Simulation summary

the aqueous conversion of [GaCl3(H2O)] (tetrahedral, singlet) to [GaCl3(H2O)2] (trigonal bipyramidal, singlet) (balanced by liquid water) was studied in ωB97M-V/SMD//B3LYP-D4 with 12 explicit outer waters and a learned potential's vibrations (remark: not checked against measurements; unsure by about 10 kJ/mol), where its standard Gibbs energy change at 25 °C equals 0.0 kJ/mol.